Computed values

* Cl-adsorbed Si-terminated CoSi$_{2}$(100) surface of the fluorite phase, 1 Cl atom per cell, periodic surface cell of 113 Å²: LAK + Boltzmann transport (remark: the same calculation in r2SCAN missed its lab check on pure metals; the bare face reconstructs in this cell) diffuseness 1 - p of electron scattering (share of drift momentum lost, 0 if specular) 0.675, added resistivity times thickness per surface of a thick film 10.99 μΩ cm nm, diffuse-scattering cross-section per defect 4.1 Å², rise in resistivity times thickness over the clean surface's, scaled to one defect per nm² 0.67 μΩ cm nm
* bcc W(100) with 8.1 H atoms per nm², deposited at random and annealed, mean of 2 samples, 161 Å² surface cell: r2SCAN + Boltzmann transport (remark: this method missed its lab check; the bare face reconstructs in this cell) diffuseness 1 - p of electron scattering (share of drift momentum lost, 0 if specular) 0.784, added resistivity times thickness per surface of a thick film 15.26 μΩ cm nm
* Mo/Si-terminated A15 Mo3Si(100) with a flat, clean surface, p(1×1) cell: r2SCAN + Boltzmann transport (remark: this method missed its lab check on pure metals) diffuseness 1 - p of electron scattering (share of drift momentum lost, 0 if specular) 0.117, added resistivity times thickness per surface of a thick film (averaged over current directions) 2.33 μΩ cm nm, added resistivity times thickness per surface of a thick film (current along the less resistive of two perpendicular surface axes) 2.22 μΩ cm nm, added resistivity times thickness per surface of a thick film (current along the more resistive of two perpendicular surface axes) 2.43 μΩ cm nm, diffuseness 1 - p of electron scattering (share of drift momentum lost, 0 if specular) (before relaxation) 0.122, added resistivity times thickness per surface of a thick film (if it were fully diffuse) 19.95 μΩ cm nm
* clean, flat bcc Mo(111) surface, p(1×1) cell: LAK + Boltzmann transport (remark: the same calculation in r2SCAN missed its lab check) diffuseness 1 - p of electron scattering (share of drift momentum lost, 0 if specular) 0.943, added resistivity times thickness per surface of a thick film 11.21 μΩ cm nm, diffuseness 1 - p of electron scattering (share of drift momentum lost, 0 if specular) (before relaxation) 0.905, added resistivity times thickness per surface of a thick film (if it were fully diffuse) 11.89 μΩ cm nm